{"formula": "intermediate in the aqueous cleavage of the Si-Si bond of Si(SiH3)(OH)2-SiH3 (a cluster model of silicon) by HF", "case": "3 further explicit waters, etchant at 1 mol/L, associative path; at this point: adduct", "xc": "ωB97M-V/SMD//B3LYP-D4", "Si(central)–Si(leaving) Wiberg index": 0.91, "IAO-derived charge of the silicon center [e]": 1.14, "q_IAO(leaving Si) [e]": 0.31, "WBI(Si–F, new bond)": 0.41}
{"formula": "the first transition state in the aqueous cleavage of the Si-Si bond of Si(OH)3-SiH3 (a cluster model of silicon) by NH3", "case": "3 further explicit waters, etchant at 1 mol/L, associative path; at this point: Si-N forms", "xc": "ωB97M-V/SMD//B3LYP-D4", "Si(central)–Si(leaving) Wiberg index": 0.90, "IAO-derived charge of the silicon center [e]": 1.51, "q_IAO(leaving Si) [e]": 0.30, "Wiberg index of the developing Si···N bond": 0.20}
{"formula": "first intermediate in the aqueous cleavage of the Si-Si bond of Si(SiH3)F2-SiH3 (a cluster model of silicon) by F⁻ with NH4⁺", "case": "3 further explicit waters, etchant at 1 mol/L, its parts already together, associative path; at this point: adduct", "xc": "ωB97M-V/SMD//B3LYP-D4", "Si(central)–Si(leaving) Wiberg index": 0.92, "IAO-derived charge of the silicon center [e]": 1.20, "q_IAO(leaving Si) [e]": 0.30}
{"formula": "second intermediate in the aqueous cleavage of the Si-Si bond of SiH2(OH)-Si(OH)3 (a cluster model of silicon) by HF2⁻", "case": "3 further explicit waters, etchant at 1 mol/L, associative path; at this point: adduct", "xc": "ωB97M-V/SMD//B3LYP-D4", "Si(central)–Si(leaving) Wiberg index": 0.76, "IAO-derived charge of the silicon center [e]": 1.06, "q_IAO(leaving Si) [e]": 1.30}
{"formula": "first intermediate in the aqueous cleavage of the Si-Si bond of Si(SiH3)2(OH)-SiH3 (a cluster model of silicon) by water (helped by ethylenediamine)", "case": "3 further explicit waters, etchant at 1 mol/L, associative path; at this point: adduct", "xc": "ωB97M-V/SMD//B3LYP-D4", "Si(central)–Si(leaving) Wiberg index": 0.91, "IAO-derived charge of the silicon center [e]": 0.77, "q_IAO(leaving Si) [e]": 0.28}
{"formula": "first intermediate in the aqueous cleavage of the Si-Si bond of SiH(OSiH3)2-SiH3 (a cluster model of silicon's native oxide) by HF", "case": "3 further explicit waters, etchant at 1 mol/L, associative path; at this point: adduct", "xc": "ωB97M-V/SMD//B3LYP-D4", "Si(central)–Si(leaving) Wiberg index": 0.91, "IAO-derived charge of the silicon center [e]": 1.24, "q_IAO(leaving Si) [e]": 0.30, "WBI(Si–F, new bond)": 0.44}
{"formula": "intermediate in the aqueous cleavage of the Si-Si bond of Si(OH)2F-SiH3 (a cluster model of silicon) by water", "case": "3 further explicit waters, in pure water, associative path; at this point: adduct", "xc": "ωB97M-V/SMD//B3LYP-D4", "Si(central)–Si(leaving) Wiberg index": 0.87, "IAO-derived charge of the silicon center [e]": 1.56, "q_IAO(leaving Si) [e]": 0.27}
{"formula": "the first intermediate in the aqueous cleavage of the Si-Si bond of Si(OH)3-SiH3 (a cluster model of silicon) by F⁻", "case": "6 further explicit waters, etchant at 1 mol/L, associative path; at this point: adduct", "xc": "ωB97M-V/SMD//B3LYP-D4", "Si(central)–Si(leaving) Wiberg index": 0.87, "IAO-derived charge of the silicon center [e]": 1.55, "q_IAO(leaving Si) [e]": 0.26, "WBI(Si–F, new bond)": 0.42}
{"formula": "second transition state in the aqueous cleavage of the Si-Si bond of Si(OH)3-SiH3 (a cluster model of silicon) by HF2⁻ with NH4⁺", "case": "3 further explicit waters, etchant at 1 mol/L, its parts already together, associative path; at this point: Si-Si breaks", "xc": "ωB97M-V/SMD//B3LYP-D4", "Si(central)–Si(leaving) Wiberg index": 0.21, "IAO-derived charge of the silicon center [e]": 1.93, "q_IAO(leaving Si) [e]": -0.27}
{"formula": "first transition state in the aqueous cleavage of the Si-Si bond of Si(NH2)3-SiH3 (a cluster model of silicon-rich nitride) by HF", "case": "3 further explicit waters, etchant at 1 mol/L, associative path; at this point: Si-O forms", "xc": "ωB97M-V/SMD//B3LYP-D4", "Si(central)–Si(leaving) Wiberg index": 0.92, "IAO-derived charge of the silicon center [e]": 1.36, "q_IAO(leaving Si) [e]": 0.34, "Wiberg index of the developing Si···O bond": 0.14}
{"formula": "intermediate in the aqueous cleavage of the Si-Si bond of Si(OH)3-SiH2BH3⁻ (a cluster model of boron-doped silicon) by HF", "case": "3 further explicit waters, etchant at 1 mol/L, associative path; at this point: adduct", "xc": "ωB97M-V/SMD//B3LYP-D4", "Si(central)–Si(leaving) Wiberg index": 0.89, "IAO-derived charge of the silicon center [e]": 1.52, "q_IAO(leaving Si) [e]": 0.23, "WBI(Si–F, new bond)": 0.42}
{"formula": "second transition state in the aqueous oxidation of the Si-Si bond of Si(GeH3)(SiH3)(OH)-SiH3 (a cluster model of SiGe) by peracetic acid", "case": "3 further explicit waters, etchant at 1 mol/L, multistep oxidation; at this point: H transfer", "xc": "ωB97M-V/SMD//B3LYP-D4", "Si(central)–Si(leaving) Wiberg index": 0.92, "IAO-derived charge of the silicon center [e]": 0.67, "q_IAO(leaving Si) [e]": 0.35}
{"formula": "intermediate in the aqueous cleavage of the Si-Si bond of Si(SiH3)2F-SiH3 (a cluster model of silicon) by water", "case": "3 further explicit waters, in pure water, associative path; at this point: adduct", "xc": "ωB97M-V/SMD//B3LYP-D4", "Si(central)–Si(leaving) Wiberg index": 0.95, "IAO-derived charge of the silicon center [e]": 0.60, "q_IAO(leaving Si) [e]": 0.36, "WBI(Si–O, new bond)": 0.44}
{"formula": "the second transition state in the aqueous cleavage of the Si-Si bond of Si(OH)3-SiH3 (a cluster model of silicon) by HF", "case": "1 further explicit water, etchant at 1 mol/L, associative path; at this point: Si-Si breaks and H transfer", "xc": "ωB97M-V/SMD//B3LYP-D4", "Si(central)–Si(leaving) Wiberg index": 0.17, "IAO-derived charge of the silicon center [e]": 1.96, "q_IAO(leaving Si) [e]": -0.29}
{"formula": "aqueous species Si(OSiH₃)₂(SiH₃)–SiH₃", "case": "prior to attack on the bond marked by the dash", "xc": "ωB97M-V/SMD//B3LYP-D4", "Si(central)–Si(leaving) Wiberg index": 0.93, "IAO-derived charge of the silicon center [e]": 1.06, "q_IAO(leaving Si) [e]": 0.34, "energy of the highest occupied molecular orbital [eV]": -9.104, "lowest unoccupied molecular orbital (LUMO) energy (state may be diffuse) [eV]": 0.824}
{"formula": "third transition state in the aqueous oxidation of the Si-Si bond of SiF3-SiH3 (a cluster model of silicon) by HO2⁻", "case": "3 further explicit waters, etchant at 1 mol/L, multistep oxidation; at this point: Si-O forms and 3 H transfers", "xc": "ωB97M-V/SMD//B3LYP-D4", "Si(central)–Si(leaving) Wiberg index": 0.79, "IAO-derived charge of the silicon center [e]": 1.63, "q_IAO(leaving Si) [e]": 0.19, "Wiberg index of the developing Si···O bond": 0.45}
{"formula": "the first transition state in the aqueous cleavage of the Si-Si bond of SiH(OH)-SiH2 in the ring SiH(OH)(SiH2)4 (a cluster model of amorphous silicon) by water", "case": "3 further explicit waters, in pure water, direct path with no adduct; at this point: Si-O forms, Si-Si breaks and H transfer", "xc": "ωB97M-V/SMD//B3LYP-D4", "Si(central)–Si(leaving) Wiberg index": 0.32, "IAO-derived charge of the silicon center [e]": 1.10, "q_IAO(leaving Si) [e]": -0.26, "Wiberg index of the developing Si···O bond": 0.61}
{"formula": "first transition state in the aqueous cleavage of the Si-Si bond of Si(SiH3)(OH)2-SiH3 (a cluster model of silicon) by water", "case": "3 further explicit waters, in pure water, direct path with no adduct; at this point: Si-O forms, Si-Si breaks and H transfer", "xc": "ωB97M-V/SMD//B3LYP-D4", "Si(central)–Si(leaving) Wiberg index": 0.29, "IAO-derived charge of the silicon center [e]": 1.41, "q_IAO(leaving Si) [e]": -0.20, "Wiberg index of the developing Si···O bond": 0.62}
{"formula": "the second transition state in the aqueous oxidation of the Si-Si bond of SiF2-Si on an edge of a ten-atom cage cut from silicon and capped with H, as on a (100) face (a cluster model of silicon) by peracetic acid", "case": "3 further explicit waters, etchant at 1 mol/L, multistep oxidation; at this point: Si-O forms, Si-Si breaks, O-O breaks and H transfer", "xc": "ωB97M-V/SMD//B3LYP-D4", "Si(central)–Si(leaving) Wiberg index": 0.72, "IAO-derived charge of the silicon center [e]": 1.29, "q_IAO(leaving Si) [e]": -0.01}
{"formula": "first intermediate in the aqueous cleavage of the Si-Si bond of SiHF-Si on an edge of a ten-atom cage cut from silicon and capped with H, as on a (100) face (a cluster model of silicon) by F⁻", "case": "3 further explicit waters, etchant at 1 mol/L, associative path; at this point: adduct", "xc": "ωB97M-V/SMD//B3LYP-D4", "Si(central)–Si(leaving) Wiberg index": 0.93, "IAO-derived charge of the silicon center [e]": 0.83, "q_IAO(leaving Si) [e]": -0.01}
{"formula": "second transition state in the aqueous cleavage of the Si-Si bond of Si(OH)3-SiH3 (a cluster model of silicon) by HF2⁻", "case": "no further explicit waters, etchant at 1 mol/L, associative path; at this point: Si-Si breaks and 2 H transfers", "xc": "ωB97M-V/SMD//B3LYP-D4", "Si(central)–Si(leaving) Wiberg index": 0.17, "IAO-derived charge of the silicon center [e]": 1.95, "q_IAO(leaving Si) [e]": -0.29}
{"formula": "second transition state in the aqueous oxidation of the Si-Si bond of SiH(GeH3)2-SiH3 (a cluster model of SiGe) by HO2⁻", "case": "3 further explicit waters, etchant at 1 mol/L, multistep oxidation; at this point: Si-O forms, Si-Si breaks and O-O breaks", "xc": "ωB97M-V/SMD//B3LYP-D4", "Si(central)–Si(leaving) Wiberg index": 0.68, "IAO-derived charge of the silicon center [e]": 0.08, "q_IAO(leaving Si) [e]": 0.67, "Wiberg index of the developing Si···O bond": 0.18}
{"formula": "first intermediate in the aqueous cleavage of the Si-Si bond of SiF2-Si on an edge of a ten-atom cage cut from silicon and capped with H, as on a (100) face (a cluster model of silicon) by OH⁻", "case": "3 further explicit waters, etchant at 1 mol/L, associative path; at this point: adduct", "xc": "ωB97M-V/SMD//B3LYP-D4", "Si(central)–Si(leaving) Wiberg index": 0.88, "IAO-derived charge of the silicon center [e]": 1.23, "q_IAO(leaving Si) [e]": -0.04, "WBI(Si–O, new bond)": 0.70}
{"formula": "the third transition state in the aqueous oxidation of the Si-Si bond of Si(OH)3-SiH3 (a cluster model of silicon) by H2O2 with HCl", "case": "3 further explicit waters, etchant at 1 mol/L, its parts already together, multistep oxidation; at this point: Si-O forms, Si-Si breaks, O-O breaks and H transfer", "xc": "ωB97M-V/SMD//B3LYP-D4", "Si(central)–Si(leaving) Wiberg index": 0.66, "IAO-derived charge of the silicon center [e]": 1.61, "q_IAO(leaving Si) [e]": 0.30}